Simulation summary

Formula, System, Method, Remark, Bader charge of N (ground state) [e], "Bader charge of N (with the core hole, counting its charge) [e]", Adsorbate's gain of Bader electrons with the core hole (which overstates the charge transfer)
β-Si₃N₄(0001) slab terminated by 6.0 NH₂ and 6.0 NH per square nanometer of surface, "N atom (in ClH3NSi; bonded to 2 H and Si; accepting an H bond from N) of the adsorbed product of the step N-SiHCl2* + NH3 → N-SiHCl(NH2)* + HCl (earlier: SiHCl3 binds at N-H and loses Cl as HCl), adsorption density 0.67 nm⁻²", r2SCAN on r2SCAN+rVV10 geometries, the product may have lower forms, -1.62, -1.40, 0.13